Computed values

crystal; case; functional; remark; VIE [eV]; adiabatic ionization energy [eV]; vertical electron affinity [eV]; adiabatic EA [eV]; VDE (anion) [eV]
gaseous Hf(SiH3)Cl3; name: trichloro(silyl)hafnium; PBE0-D3(BJ)//ωB97X-D3(BJ); not checked against measurements; 9.61; 8.88; 1.03; 1.34; 2.00
gaseous GeCl3; name: trichlorogermyl radical; B2GP-PLYP-D3(BJ)//ωB97X-D3(BJ); not checked against measurements; 9.59; 8.46; 2.86; 3.81; 4.46